{"compound": "Er2NiAs2", "space_group": "P63/mmc", "method": "r²SCAN", "K0 [GPa]": 106}
{"compound": "La₇Hf", "space_group": "Fm-3m", "method": "r²SCAN", "K0 [GPa]": 28}
{"compound": "Ta₃WMn₄", "space_group": "Pmmm", "method": "r²SCAN", "K0 [GPa]": 268}
{"compound": "Nb4GaC2S", "space_group": "P-6m2", "method": "r²SCAN", "K0 [GPa]": 192}
{"compound": "Sr₂Cu₄SnAs₃", "space_group": "P-4m2", "method": "r²SCAN", "K0 [GPa]": 78}
{"compound": "SrBiCuTe₃", "space_group": "P2₁/m", "method": "r²SCAN+rVV10", "K0 [GPa]": 38}
{"compound": "NiPt₂Sn₄", "space_group": "C2/m", "method": "r²SCAN", "K0 [GPa]": 98}
{"compound": "VOCl", "space_group": "Pmmn", "method": "r²SCAN+U+rVV10", "K0 [GPa]": 44}
{"compound": "3R-WS₂", "method": "r²SCAN+rVV10", "K0 [GPa]": 60, "measured": "WS2 (P63/mmc): bulk modulus 61 GPa"}
{"compound": "Rh₄PdPt₃", "space_group": "C2/m", "method": "r²SCAN", "K0 [GPa]": 253}
{"compound": "RbBi₃S₅", "space_group": "Pnma", "method": "r²SCAN+rVV10", "K0 [GPa]": 36}
{"compound": "YAgSe₂", "space_group": "P-42₁m", "method": "r²SCAN", "K0 [GPa]": 59}